First-principles data

We ran HISS on F on O's site next to a vacancy of O in monoclinic HfO2 in P21/c (on the O site with 4 Hf neighbours at a mean 2.20 Å and the O site with 3 Hf neighbours at a mean 2.08 Å, net spin 1 μB at charge +2 and 0 μB at charge +1, in a metastable form at charge +2) (remark: the pair isn't bound at some charges) and found that its mass-weighted displacement ΔQ between the charge states (+2/+1) is 2.92 amu^½ Å and its largest displacement of an atom between the charge states (+2/+1) is 0.10 Å.
We ran DD-r²SCAN on interstitial Ti in β-Si3N4 in P6_3/m (spin-polarized, total moment 1 μB at charge state -1 and 0 μB at charge state -2) (remark: one charge is never the lowest (negative U)) and found that its mass-weighted displacement ΔQ between the charge states (-1/-2) is 2.20 amu^½ Å and its largest displacement of an atom between the charge states (-1/-2) is 0.21 Å.
When a substitutional Au dopant complexed with a substitutional Sb dopant in Si (spin-polarized, total moment 1 μB at charge state +1 and 2 μB at charge state 0) is calculated with HISS (remark: the spin is unsure), the mass-weighted displacement ΔQ between the charge states (+1/0) is 1.91 amu^½ Å and the largest displacement of an atom between the charge states (+1/0) is 0.12 Å.
When a vacancy on the C sublattice complexed with a vacancy on the Si sublattice in 4H-SiC (Si at the h site, C at the k site, total moment 2 μB for q = 0 and 1 μB for q = -1, metastable geometry for q = -1) is calculated with DFT-r2SCAN (remark: the spin is unsure), the mass-weighted displacement ΔQ between the charge states (0/-1) is 0.82 amu^½ Å and the largest displacement of an atom between the charge states (0/-1) is 0.05 Å.